Task: estimate the RPBE//rev-vdW-DF2 result for the reaction Ru(PhEt)(chd)* → Ru(cyclo[C(CHCH3)CHCHCHCHCH])(chd)* + H* on Ru(0001) precovered with 10.1 H per nm² (1.59 nm² cell, PhEt: ethylbenzene, chd: 1,3-cyclohexadiene) (remark: the search may have missed a lower arrangement of the layer).
Answer: ΔETS relative to the clean surface (gas-phase reference for both) 0.46 eV

Q: What does PBEsol give for the band of the O-H stretch of OH bonded to Ru and Si (one mode per cell) at the reacting site after the step O-H* + Ru(EtCp)(dmpd) → O-Ru(EtCp)* + Hdmpd (dmpd = 2,4-dimethylpentadienyl) on hydroxylated α-cristobalite SiO2(101) (single silanols, 4.9 OH/nm²) (simulation cell of 1.6 nm²) (remark: not checked against measurements; the product may have lower forms)?
A: The IR intensity per cell with the field normal to the surface is 7.0 km/mol.

Task: estimate the r2SCAN on r2SCAN+rVV10 geometries result for a free-standing ZrO2 slab (parent phase: monoclinic P21/c, orientation: (010), cation layers: 7) (without adsorbed species) (remark: not checked against measurements).
Answer: surface energy per unit area (mean of both faces) 1.42 J/m2, relative energy ΔE referenced to monoclinic P21/c bulk 339.1 meV per cation and magnitude of the vacuum potential step across the slab 0.00 eV

Task: estimate the LAK on r2SCAN geometries result for β-Ga2O3 (C2/m) containing Nb_Ga defects at 9.5×10²⁰ cm⁻³ (2.5% of all Ga sites) (periodically repeated neutral dopants, site with 6 O neighbors and point symmetry m, r2SCAN lattice constants of the pristine host, no SOC) (remark: not checked against measurements; dopant states pin the Fermi level, so the carrier count is an estimate).
Answer: CBM weight on Nb 2.8 % and minority-spin CBM minus majority-spin CBM -0.005 eV